At the r²SCAN+D3(BJ) level, zinc-blende mercuric sulfide shows a Debye temperature from elastic constants of 155.2 K. As measured, HgS (phase not stated) has a Debye temperature of 152 K (calorimetric, extrapolated to 0 K). According to r2SCAN, Al5 Sc3 (Cmmm) has a Debye temperature from elastic constants of 552.5 K. According to AM05, La1 Li1 Se2 (R-3m) has a Debye temperature from elastic constants of 245.1 K. According to r2SCAN, Ge6 V1 Zr2 (C222) has a Debye temperature from elastic constants of 456.5 K.